{"formula": "Ba2ZrSnN4", "sg": "I-4", "xc": "DFT-r2SCAN", "ε(0)": 17.5}
{"formula": "Zr₂Ta₂SiGe", "sg": "Imma, No. 74", "xc": "DFT-PBEsol", "softest optical mode frequency at q = 0 (negative if unstable) [cm^-1]": 60.54}
{"formula": "Be2CdSe3", "sg": "Cc", "xc": "HISS", "compression modulus [GPa]": 71}
{"formula": "scandium yttrium gallium nitride (ScY₂Ga₂N₅)", "sg": "R3m, No. 160", "xc": "MN12-SX", "calculated direct band gap [eV]": 2.389}